Relaxed structures from a DFT study of Au on W's site at the 1/2⟨111⟩ 71° mixed dislocation in W (Im-3m)

They can include metastable forms and reference structures, such as a clean host or a free molecule. Learned potentials proposed many of the starting structures, and made any amorphous part.

The defect in the dipole's cell (AuW608), relaxed in PBEsol with the first 414 atoms held:
609
Lattice="37.532 0 -0.4553 1.2473 31.2353 0.4388 0 0 8.1959" pbc="T T T"
W 36.922 8.81 -0.157
W 33.022 10.916 -0.154
W 36.726 13.341 -0.213
W 25.342 1.913 -0.13
W 33.29 2.059 -0.055
W 29.279 4.149 -0.1
W 21.42 4.219 -0.142
W 37.208 4.397 -0.07
W 25.363 6.362 -0.116
W 33.159 6.452 -0.11
W 17.566 6.561 -0.118
W 29.231 8.595 -0.12
W 21.526 8.669 -0.101
W 25.385 10.83 -0.106
W 17.797 11.057 -0.054
W 21.614 13.177 -0.065
W 37.399 0.061 0.01
W 13.908 8.953 -0.039
W 6.756 9.249 0.12
W 10.371 11.446 0.058
W 6.653 13.708 0.131
W 2.994 11.273 0.212
W 22.564 31.059 0.244
W 3.523 6.744 0.343
W 3.838 2.419 0.469
W 7.911 0.322 0.568
W 7.907 4.784 0.565
W 15.943 0.062 0.672
W 20.04 2.066 0.737
W 11.978 2.424 0.666
W 35.546 11.012 0.735
W 27.98 1.911 0.811
W 24.043 4.155 0.781
W 31.907 4.207 0.823
W 16.131 4.413 0.751
W 27.957 6.356 0.797
W 20.171 6.474 0.792
W 35.771 6.537 0.798
W 12.288 6.76 0.789
W 24.091 8.611 0.802
W 31.803 8.641 0.783
W 16.423 8.842 0.838
W 27.934 10.818 0.79
W 20.313 10.959 0.836
W 35.968 2.169 0.872
W 12.826 11.303 0.92
W 16.62 13.393 0.892
W 16.709 17.959 0.935
W 9.076 9.259 1.008
W 9.16 13.718 0.997
W 12.926 15.843 0.955
W 9.161 18.182 1.005
W 5.337 20.39 1.029
W 12.977 20.359 0.983
W 16.852 22.491 0.982
W 9.16 22.655 1.008
W 13.052 24.835 1.013
W 5.264 24.85 1.003
W 17.036 26.93 1.043
W 9.16 27.111 1.008
W 5.193 29.272 0.968
W 13.122 29.267 1.047
W 5.451 11.428 1.072
W 1.678 13.475 1.123
W 5.385 15.907 1.051
W 1.912 8.925 1.174
W 2.36 4.516 1.311
W 6.277 6.861 1.318
W 2.561 0.18 1.399
W 6.558 2.53 1.437
W 10.575 0.283 1.526
W 14.682 2.297 1.61
W 10.719 4.663 1.593
W 22.698 1.971 1.667
W 30.627 1.967 1.747
W 26.66 4.128 1.707
W 18.784 4.309 1.671
W 34.549 4.293 1.742
W 22.768 6.404 1.702
W 30.556 6.389 1.712
W 14.949 6.658 1.708
W 26.66 8.584 1.707
W 18.968 8.748 1.732
W 34.368 8.715 1.682
W 30.483 10.849 1.685
W 22.843 10.88 1.731
W 11.452 9.096 1.848
W 15.3 11.17 1.795
W 19.111 13.28 1.779
W 15.421 15.735 1.838
W 7.911 11.514 1.931
W 11.654 13.638 1.864
W 7.902 15.95 1.929
W 11.69 18.141 1.892
W 15.507 20.279 1.878
W 7.886 20.421 1.924
W 4.017 22.598 1.932
W 11.729 22.629 1.912
W 15.649 24.765 1.923
W 7.863 24.883 1.917
W 3.912 27.032 1.891
W 11.777 27.084 1.933
W 7.839 29.327 1.903
W 4.376 9.074 2.019
W 4.16 13.613 1.998
W 4.102 18.114 1.963
W 15.78 29.173 1.978
W 19.877 31.177 2.043
W 0.517 11.131 2.072
W 0.861 6.637 2.158
W 35.952 31.177 2.249
W 5.245 0.282 2.342
W 1.129 2.289 2.257
W 5.096 4.655 2.27
W 9.261 2.533 2.429
W 13.256 0.18 2.469
W 17.369 2.176 2.541
W 9.531 6.867 2.54
W 36.726 13.341 2.519
W 25.342 1.913 2.602
W 29.279 4.149 2.632
W 21.42 4.219 2.59
W 13.451 4.529 2.555
W 25.363 6.362 2.616
W 33.159 6.452 2.622
W 17.566 6.561 2.614
W 29.231 8.595 2.612
W 21.526 8.669 2.631
W 36.922 8.81 2.575
W 25.385 10.83 2.626
W 33.022 10.916 2.578
W 37.399 0.061 2.742
W 33.29 2.059 2.677
W 37.208 4.397 2.662
W 13.908 8.953 2.693
W 17.797 11.057 2.678
W 21.614 13.177 2.667
W 14.137 13.515 2.74
W 17.91 15.619 2.723
W 10.371 11.446 2.79
W 10.42 15.925 2.807
W 14.206 18.062 2.78
W 6.628 18.173 2.849
W 18.023 20.182 2.768
W 10.435 20.409 2.82
W 6.588 22.644 2.835
W 14.294 22.57 2.815
W 18.254 24.677 2.832
W 2.66 24.786 2.824
W 10.456 24.877 2.831
W 6.541 27.09 2.815
W 2.529 29.18 2.769
W 10.478 29.326 2.844
W 6.756 9.249 2.852
W 2.994 11.273 2.944
W 6.653 13.708 2.863
W 2.88 15.809 2.904
W 2.798 20.323 2.869
W 14.401 27.02 2.856
W 18.451 29.062 2.905
W 22.564 31.059 2.976
W 3.523 6.744 3.075
W 3.838 2.419 3.201
W 7.911 0.322 3.3
W 7.907 4.784 3.297
W 15.943 0.062 3.404
W 11.978 2.424 3.398
W 27.98 1.911 3.543
W 20.04 2.066 3.469
W 24.043 4.155 3.513
W 16.131 4.413 3.483
W 27.957 6.356 3.529
W 20.171 6.474 3.524
W 35.771 6.537 3.53
W 12.288 6.76 3.521
W 24.091 8.611 3.534
W 31.803 8.641 3.515
W 27.934 10.818 3.522
W 35.546 11.012 3.467
W 35.968 2.169 3.604
W 31.907 4.207 3.555
W 16.423 8.842 3.57
W 20.313 10.959 3.568
W 16.62 13.393 3.624
W 9.076 9.259 3.741
W 12.826 11.303 3.652
W 9.16 13.718 3.729
W 12.926 15.843 3.687
W 16.709 17.959 3.667
W 9.161 18.182 3.737
W 12.977 20.359 3.715
W 16.852 22.491 3.714
W 9.16 22.655 3.74
W 13.052 24.835 3.745
W 5.264 24.85 3.735
W 9.16 27.111 3.74
W 5.193 29.272 3.7
W 5.451 11.428 3.804
W 5.385 15.907 3.783
W 5.337 20.39 3.761
W 17.036 26.93 3.775
W 13.122 29.267 3.779
W 1.912 8.925 3.906
W 1.678 13.475 3.855
W 2.36 4.516 4.043
W 6.277 6.861 4.05
W 2.561 0.18 4.131
W 6.558 2.53 4.169
W 10.576 0.283 4.258
W 14.682 2.297 4.342
W 10.719 4.663 4.325
W 22.698 1.971 4.399
W 26.66 4.128 4.439
W 18.784 4.309 4.403
W 22.768 6.404 4.434
W 30.556 6.389 4.444
W 14.949 6.658 4.44
W 26.66 8.584 4.439
W 34.368 8.715 4.414
W 30.483 10.849 4.417
W 30.627 1.967 4.479
W 34.549 4.293 4.474
W 18.968 8.748 4.464
W 22.843 10.88 4.463
W 15.3 11.17 4.526
W 19.111 13.28 4.511
W 11.452 9.096 4.58
W 11.655 13.638 4.596
W 15.421 15.735 4.57
W 11.69 18.141 4.624
W 15.507 20.279 4.61
W 11.729 22.629 4.644
W 7.863 24.883 4.649
W 3.912 27.032 4.623
W 7.839 29.327 4.635
W 7.911 11.514 4.663
W 4.16 13.613 4.73
W 7.902 15.95 4.661
W 4.102 18.114 4.695
W 7.886 20.421 4.656
W 4.017 22.598 4.664
W 15.649 24.765 4.655
W 11.777 27.084 4.665
W 15.78 29.173 4.71
W 4.376 9.074 4.751
W 0.517 11.131 4.804
W 19.877 31.177 4.775
W 0.861 6.637 4.89
W 1.129 2.289 4.989
W 5.096 4.655 5.002
W 35.952 31.177 4.981
W 5.245 0.282 5.074
W 13.256 0.18 5.201
W 9.261 2.533 5.161
W 25.342 1.913 5.334
W 17.369 2.176 5.273
W 21.42 4.219 5.322
W 13.451 4.529 5.287
W 25.363 6.362 5.348
W 17.566 6.561 5.346
W 9.53 6.866 5.272
W 29.231 8.595 5.344
W 36.922 8.81 5.307
W 33.022 10.916 5.31
W 36.726 13.341 5.251
W 33.29 2.059 5.409
W 29.279 4.149 5.364
W 37.207 4.397 5.394
W 33.159 6.452 5.354
W 21.526 8.669 5.363
W 13.908 8.953 5.425
W 25.385 10.83 5.358
W 17.797 11.057 5.41
W 21.614 13.177 5.399
W 37.399 0.061 5.474
W 10.371 11.446 5.522
W 14.137 13.515 5.472
W 17.91 15.619 5.455
W 10.42 15.925 5.539
W 14.206 18.062 5.511
W 18.023 20.182 5.5
W 14.294 22.57 5.547
W 6.541 27.09 5.547
W 2.529 29.18 5.501
W 6.756 9.249 5.584
W 6.653 13.708 5.595
W 2.88 15.809 5.636
W 6.628 18.173 5.581
W 2.798 20.323 5.601
W 10.435 20.409 5.552
W 6.588 22.644 5.567
W 18.254 24.677 5.564
W 2.66 24.786 5.556
W 10.456 24.877 5.563
W 14.401 27.02 5.588
W 18.451 29.062 5.637
W 10.478 29.326 5.576
W 2.994 11.273 5.676
W 22.564 31.059 5.708
W 3.523 6.744 5.807
W 3.838 2.419 5.933
W 7.911 0.322 6.032
W 7.907 4.784 6.029
W 15.943 0.062 6.136
W 11.978 2.424 6.13
W 20.04 2.066 6.201
W 24.043 4.155 6.245
W 16.131 4.413 6.215
W 31.803 8.641 6.246
W 35.546 11.012 6.199
W 27.98 1.911 6.275
W 35.968 2.169 6.336
W 31.907 4.207 6.287
W 27.957 6.356 6.261
W 20.171 6.474 6.256
W 35.771 6.537 6.262
W 12.288 6.76 6.253
W 24.091 8.611 6.266
W 16.423 8.842 6.302
W 27.934 10.818 6.254
W 20.313 10.959 6.3
W 12.826 11.303 6.384
W 16.62 13.393 6.356
W 12.926 15.843 6.419
W 16.709 17.959 6.399
W 12.977 20.359 6.447
W 16.852 22.491 6.446
W 5.193 29.272 6.432
W 9.076 9.26 6.472
W 5.451 11.428 6.536
W 9.16 13.718 6.46
W 5.385 15.907 6.515
W 9.161 18.182 6.469
W 5.337 20.39 6.493
W 9.16 22.655 6.472
W 13.052 24.835 6.477
W 5.264 24.85 6.467
W 17.036 26.93 6.507
W 9.16 27.111 6.472
W 13.122 29.267 6.511
W 1.912 8.925 6.638
W 1.678 13.475 6.587
W 2.36 4.516 6.775
W 6.277 6.861 6.782
W 2.561 0.18 6.863
W 6.558 2.53 6.901
W 10.575 0.283 6.99
W 22.698 1.971 7.132
W 14.682 2.297 7.074
W 18.784 4.309 7.135
W 10.719 4.663 7.057
W 34.368 8.715 7.146
W 30.483 10.849 7.149
W 30.627 1.967 7.211
W 26.66 4.128 7.171
W 34.549 4.293 7.206
W 22.768 6.404 7.166
W 30.556 6.389 7.176
W 14.949 6.658 7.172
W 26.66 8.584 7.171
W 18.968 8.748 7.196
W 22.843 10.88 7.195
W 19.111 13.28 7.243
W 11.452 9.096 7.312
W 15.3 11.17 7.259
W 11.654 13.638 7.328
W 15.421 15.735 7.302
W 15.507 20.279 7.342
W 7.911 11.514 7.395
W 7.902 15.95 7.393
W 4.102 18.114 7.427
W 11.69 18.141 7.356
W 7.886 20.421 7.388
W 4.017 22.598 7.396
W 11.729 22.629 7.376
W 15.649 24.765 7.387
W 7.863 24.883 7.381
W 3.912 27.032 7.355
W 11.777 27.084 7.397
W 15.78 29.173 7.442
W 7.839 29.327 7.367
W 4.376 9.074 7.483
W 0.517 11.131 7.536
W 4.16 13.613 7.462
W 19.877 31.177 7.507
W 0.861 6.637 7.622
W 1.129 2.289 7.721
W 5.096 4.655 7.734
W 35.952 31.177 7.713
W 5.245 0.282 7.806
W 13.256 0.18 7.933
W 9.261 2.532 7.893
W 17.369 2.176 8.005
W 13.451 4.529 8.019
W 9.531 6.866 8.004
W 14.137 13.515 8.204
W 17.91 15.619 8.187
W 14.206 18.062 8.244
W 18.023 20.182 8.232
W 2.529 29.18 8.234
W 10.42 15.925 8.271
W 6.628 18.173 8.313
W 2.798 20.323 8.333
W 10.435 20.409 8.284
W 6.588 22.644 8.299
W 14.294 22.57 8.279
W 18.254 24.677 8.296
W 2.66 24.786 8.288
W 10.456 24.877 8.295
W 14.401 27.02 8.32
W 6.541 27.09 8.279
W 10.478 29.326 8.308
W 2.88 15.809 8.368
W 18.451 29.062 8.369
W 29.191 13.066 -0.134
W 26.233 24.382 0.163
W 22.366 26.712 0.156
W 26.555 28.709 0.277
W 30.707 26.568 0.428
W 30.573 30.957 0.369
W 34.687 28.946 0.457
W 34.955 24.601 0.562
W 35.434 15.552 0.692
W 31.664 17.621 0.728
W 35.308 20.102 0.652
W 24.13 13.099 0.821
W 31.717 13.124 0.752
W 27.919 15.289 0.787
W 24.171 17.608 0.845
W 27.918 19.713 0.785
W 31.506 22.144 0.759
W 20.4 15.505 0.875
W 20.524 20.07 0.917
W 24.38 22.148 0.861
W 1.451 22.524 1.035
W 20.87 24.58 1.003
W 1.269 26.945 0.973
W 1.592 18.017 1.081
W 25.09 26.583 1.114
W 21.136 28.943 1.102
W 25.244 30.959 1.186
W 29.258 28.707 1.268
W 33.259 31.059 1.315
W 29.517 24.358 1.363
W 33.448 26.714 1.401
W 37.382 29.069 1.387
W 37.81 20.225 1.529
W 37.58 24.702 1.464
W 34.229 13.221 1.637
W 37.921 15.684 1.571
W 34.144 17.758 1.6
W 30.374 19.808 1.644
W 33.929 22.307 1.562
W 26.658 13.057 1.71
W 30.437 15.33 1.667
W 26.663 17.52 1.718
W 26.783 21.988 1.664
W 22.894 15.397 1.758
W 19.202 17.847 1.82
W 23.003 19.94 1.789
W 19.399 22.396 1.874
W 23.525 24.479 1.921
W 19.688 26.826 1.961
W 23.84 28.817 2.046
W 27.907 26.451 2.127
W 27.908 30.917 2.142
W 31.979 28.819 2.239
W 36.14 26.839 2.332
W 36.434 22.427 2.427
W 32.284 24.493 2.378
W 32.941 15.426 2.546
W 36.627 17.895 2.478
W 32.836 19.954 2.523
W 29.191 13.066 2.598
W 25.4 15.314 2.64
W 29.17 17.528 2.588
W 25.461 19.801 2.644
W 29.097 21.977 2.624
W 21.688 17.726 2.704
W 21.914 22.286 2.749
W 26.285 24.372 2.889
W 22.366 26.711 2.888
W 26.556 28.709 3.008
W 30.574 30.957 3.1
W 30.712 26.581 3.158
W 34.687 28.946 3.188
W 34.954 24.6 3.295
W 35.434 15.552 3.424
W 35.307 20.105 3.385
W 31.717 13.123 3.485
W 27.918 15.288 3.518
W 31.659 17.629 3.457
W 27.917 19.727 3.517
W 31.45 22.149 3.468
W 24.13 13.1 3.554
W 20.4 15.505 3.607
W 24.171 17.603 3.578
W 20.523 20.069 3.648
W 24.386 22.148 3.582
W 20.87 24.581 3.735
W 1.269 26.945 3.705
W 1.591 18.017 3.813
W 1.452 22.524 3.767
W 25.101 26.575 3.842
W 21.136 28.943 3.834
W 25.244 30.959 3.918
W 29.259 28.71 4.001
W 33.258 31.057 4.047
W 29.505 24.398 4.076
W 33.451 26.717 4.136
W 37.381 29.069 4.119
W 37.578 24.702 4.197
W 37.921 15.684 4.303
W 34.142 17.757 4.333
W 37.807 20.225 4.261
W 33.902 22.31 4.296
W 26.659 13.057 4.442
W 34.229 13.22 4.369
W 30.438 15.329 4.399
W 26.666 17.528 4.45
W 30.373 19.808 4.389
W 26.762 21.968 4.41
W 22.895 15.398 4.49
W 23 19.941 4.52
W 19.202 17.846 4.553
W 19.397 22.396 4.606
W 23.534 24.477 4.65
W 19.689 26.826 4.693
W 23.84 28.817 4.776
W 27.9 26.469 4.858
W 27.908 30.918 4.874
W 31.979 28.818 4.971
W 32.285 24.491 5.105
W 36.139 26.839 5.064
W 36.627 17.895 5.209
W 36.433 22.427 5.156
W 29.191 13.066 5.33
W 32.941 15.426 5.277
W 29.165 17.53 5.32
W 32.828 19.963 5.251
W 29.063 22.009 5.348
W 25.401 15.316 5.371
W 21.686 17.726 5.435
W 25.452 19.796 5.379
W 21.914 22.288 5.476
W 26.309 24.37 5.626
W 22.368 26.71 5.618
W 26.555 28.71 5.741
W 30.575 30.958 5.833
W 30.722 26.588 5.896
W 34.688 28.947 5.921
W 34.951 24.599 6.027
W 35.304 20.105 6.115
W 31.718 13.123 6.217
W 27.918 15.289 6.25
W 35.434 15.551 6.156
W 31.662 17.621 6.19
W 31.428 22.155 6.215
W 24.13 13.1 6.286
W 20.4 15.505 6.339
W 24.169 17.604 6.31
W 27.919 19.728 6.253
W 24.364 22.148 6.32
W 20.521 20.07 6.38
W 1.269 26.945 6.437
W 1.592 18.017 6.545
W 1.452 22.524 6.499
W 20.87 24.582 6.467
W 25.097 26.58 6.571
W 21.136 28.943 6.566
W 25.243 30.958 6.65
W 29.258 28.711 6.732
W 29.458 24.423 6.753
W 33.257 31.057 6.779
W 37.579 24.701 6.928
W 33.449 26.714 6.869
W 37.382 29.069 6.851
W 37.921 15.684 7.035
W 37.807 20.225 6.992
W 33.914 22.308 7.019
W 34.23 13.22 7.101
W 30.436 15.33 7.13
W 34.142 17.762 7.064
W 30.374 19.805 7.115
W 26.714 21.98 7.125
W 26.659 13.057 7.174
W 22.895 15.397 7.222
W 26.661 17.522 7.179
W 19.202 17.846 7.285
W 22.999 19.938 7.254
W 19.4 22.396 7.339
W 23.523 24.483 7.38
W 19.688 26.826 7.425
W 23.839 28.817 7.508
W 27.892 26.459 7.596
W 27.908 30.919 7.606
W 31.98 28.819 7.707
W 32.279 24.477 7.839
W 36.139 26.84 7.795
W 36.628 17.895 7.941
W 36.432 22.427 7.888
W 32.941 15.427 8.008
W 32.831 19.957 7.984
W 25.401 15.316 8.105
W 29.169 17.524 8.051
W 25.461 19.805 8.107
Au 29.07 22.105 8.106
W 21.686 17.726 8.167
W 21.917 22.287 8.214
